Computed values

crystal, space group, functional, average Ni Bader charge [e], average Pd Bader charge [e], average Zn Bader charge [e]
Zn4PdNi, C2/m, DFT (r2SCAN), -0.25, -0.65, 0.23